Computed values

| Crystal | Space group | Method | Unscreened plasma energy of free electrons [eV] | Least unscreened plasma energy over polarisations [eV] | Lowest plasmon [eV] | Plasmonic quality −ε1/ε2 at 633 nm | Sunlight absorbed by an opaque piece [%] | Daylight through a 10 nm film [%] |
|---|---|---|---|---|---|---|---|---|
| Sc2Rh2Ga3Al | Cm | DFT-r2SCAN | 4.72 | 4.41 | 15.58 | 0.20 | 41 | 33 |